At the harmonic transition-state theory on r2SCAN+rVV10//rev-vdW-DF2 level, Ru(cyclo-CCH<sub>2</sub>CH<sub>2</sub>CHCHCH<sub>2</sub>CH<sub>2</sub>CH)(CO)<sub>3</sub>* → Ru(CO)<sub>3</sub>* + cyclo-CCH<sub>2</sub>CH<sub>2</sub>CHCHCH<sub>2</sub>CH<sub>2</sub>CH* on Ru(0001) (remark: the same calculation in rev-vdW-DF2 missed its lab check on barriers; a ligand is bound by another atom than usual; the saddle is mainly another motion than the bond's breaking) shows a log10 of the forward rate constant in s⁻¹ (200 °C) of 11.7, a log10 of the forward rate constant in s⁻¹ (300 °C) of 11.8 and a log10 of the forward rate constant in s⁻¹ (400 °C) of 11.9. At the harmonic transition-state theory on optB88-vdW//rev-vdW-DF2 level, the reaction Mo(N(CH3)2)* → Mo* + N(CH3)2* on Si-terminated tetragonal MoSi2(112) (remark: the same calculation in rev-vdW-DF2 missed its lab check on barriers; the saddle has no imaginary mode on a rigid slab; the barrier may be too low, as DFT didn't follow the whole path) shows a log10 of the forward rate constant in s⁻¹ (200 °C) of 2.6, a log10 of the forward rate constant in s⁻¹ (300 °C) of 4.4, a log10 of the forward rate constant in s⁻¹ (400 °C) of 5.6 and a log10 of the backward rate constant in s⁻¹ (300 °C, per site at unit coverages) of 5.7.